DFT results

| crystal | space group | case | method | result |
|---|---|---|---|---|
| (001) I-Cu₂WS₄ surface | I4̄2m | - | band alignment (HSE06, as a correction to r2SCAN+rVV10) | CBM energy above the H⁺/H₂ level at pH 7 (HSE06) 0.03 eV; HSE06 driving force for water oxidation at pH 7 1.01 eV; HSE06 limiting driving force for water splitting at pH 7 on the most stable surface 0.03 eV |
| As4 Pd1 Te8 Ti8 | R3m | - | DFT-r2SCAN | ΔHf -0.84 eV/atom |
| Zr30Ag5In12Ga | I422 | (110) surface | DFT-PBEsol | surface energy 1.62 J m⁻² |
| NiGa2 | Im-3m | - | a learned potential | energy of the lowest competing structure found in a search relative to this crystal (both relaxed with a machine-learning potential, not DFT) -56 meV/atom |